Simulation summary

[r2SCAN+rVV10] hydroxylated (001) surface of anatase TiO2 with 4.7 terminal OH groups per nm², surface Ti atom (bonded to 6 O; 1.5 Å below the adsorbate-free surface's top heavy atom) beside reacted SiH2I2 (split into H2ISi (on O) and I (on Ti)), adsorbed at a surface density of 0.78 × 10¹⁴ per cm² (remark: the real surface's full reconstruction is left out; other products may be lower): minimum Ti–O bond length = 1.72 Å, largest bond length d(Ti–O) = 2.53 Å
[r2SCAN+rVV10] hydroxylated wurtzite ZnO(10-10) bearing terminal OH, bridging OH and H2O at 3.0, 3.0 and 3.0 per nm² respectively, Ti atom (in C9H21O3Ti; bonded to 3 O, and to O of the surface) of the adsorbed product of the step O-H* + Ti(OiPr)4 → O-Ti(OiPr)3* + iPrOH, adsorbed at a surface density of 0.75 × 10¹⁴ per cm² (remark: the product may have lower forms): minimum Ti–O bond length = 1.81 Å, largest bond length d(Ti–O) = 1.88 Å, Ti–O bond length to the surface = 1.71 Å, Δz above the uppermost heavy atom of the adsorbate-free surface = 1.6 Å